r2SCAN gives O<sub>5</sub>Sr<sub>2</sub>Te [C2/m, #12] (treated as non-magnetic) a theoretical density of 5.78 g/cc and an E<sub>coh</sub> per atom of 4.83 eV/atom.
r2SCAN gives the (110) surface of RuOs2O6 [P42/mnm] a surface energy γ of 1.49 J/m².
HSE06 predicts that nickel rhodite (NiRh<sub>2</sub>O<sub>4</sub>) [Fd-3m, #227] has a site magnetic moment (max.) of 1.67 Bohr magnetons, a saturation magnetization of 0.00 T and a FM stabilisation energy against the most favourable competing order of -3 meV per magnetic atom.
r2SCAN gives Ge<sub>3</sub>ScZn<sub>2</sub> [P3m1, #156] an enthalpy of formation of -0.29 eV/atom.
r²SCAN+rVV10 gives BaC<sub>5</sub>Ga<sub>4</sub> [P-42m, #111] a theoretical density of 4.46 g/cc, an energy relative to competing phases of 920 meV per atom, an E<sub>coh</sub> per atom of 4.63 eV/atom and a D(E<sub>F</sub>) of 0.43 per eV per atom.
r2SCAN predicts that Hf<sub>7</sub>Si [P2<sub>1</sub>/m, #11] has a theoretical density of 12.58 g/cc, an energy relative to competing phases of 66 meV per atom, an E<sub>coh</sub> per atom of 6.38 eV/atom and a D(E<sub>F</sub>) of 0.61 per eV per atom.
r2SCAN gives Tl2YOsO7 [Cmmm] a volume of 13.1 Å3/atom.
r2SCAN predicts that AlIrMn<sub>2</sub> [I-4m2, #119] has a magnitude of the spin polarisation of the Fermi-level density of states of 63 % and a FM stabilisation energy against the most favourable competing order of -126 meV per magnetic atom.
r²SCAN+rVV10 predicts that Br<sub>6</sub>PoRu [R-3m, #166] has an enthalpy of formation of -0.35 eV/atom.
r2SCAN predicts that FeIn4Si5 [P3m1] has an enthalpy of formation of -0.03 eV/atom.
r2SCAN gives BCTh<sub>2</sub> [Cmcm, #63] a rigidity modulus of 51 GPa and an elastic modulus of 131 GPa.
PBEsol gives CCrInMo [P-6m2, #187] (remark: the magnetic order is undecided) a site magnetic moment (max.) of 0.93 Bohr magnetons, a saturation magnetization of 0.00 T, a magnitude of the spin polarisation of the Fermi-level density of states of 0.00 % and a FM stabilisation energy against the most favourable competing order of -2 meV per magnetic atom.
r²SCAN+U predicts that MgMn<sub>3</sub>O<sub>4</sub> [P-43m, #215] has a theoretical density of 4.08 g/cc and an energy relative to competing phases of 44 meV per atom.
r2SCAN predicts that BaIn<sub>2</sub>Se<sub>6</sub>Zr [R-3m, #166] has a magnetic moment of 0.00 μB/atom.
r2SCAN predicts that CoGe<sub>2</sub>Mn [Pmmm, #47] (remark: the magnetic order is undecided) has a site magnetic moment (max.) of 3.01 Bohr magnetons, a saturation magnetization of 0.29 T, a magnitude of the spin polarisation of the Fermi-level density of states of 10 % and a FM stabilisation energy against the most favourable competing order of -2 meV per magnetic atom.
r²SCAN+rVV10 gives Ru2O5 [C2/c] a site magnetic moment (max.) of 0.95 Bohr magnetons, a saturation magnetization of 0.00 T, a magnitude of the spin polarisation of the Fermi-level density of states of 0.00 % and a FM stabilisation energy against the most favourable competing order of -100.2 meV per magnetic atom.